β-Si3N4 [P63/m], As on N's site, on the 6h site with 3 Si neighbours at a mean 1.74 Å; hybrid DFT (HSE06) (remark: this charge state isn't settled); dNN(As–Si) at q = -4 2.36 angstrom; distance of the As atom from the lattice site, charge -4 2.05 angstrom
3C-silicon carbide, substitutional arsenic impurity at the carbon site (AsC); DD-RSH-CAM; dNN(As–Si) at q = +1 2.20 angstrom; distance of the As atom from the lattice site, charge +1 0.00 angstrom
sinoite (disilicon dinitride oxide), substitutional arsenic impurity at the nitrogen site (AsN); DD-RSH-CAM; dNN(As–Si) at q = +1 2.20 angstrom; distance of the As atom from the lattice site, charge +1 0.75 angstrom; dNN(As–Si) at q = 0 2.19 angstrom; distance of the As atom from the lattice site, charge 0 1.09 angstrom; dNN(As–Si) at q = -2 2.18 angstrom; distance of the As atom from the lattice site, charge -2 2.22 angstrom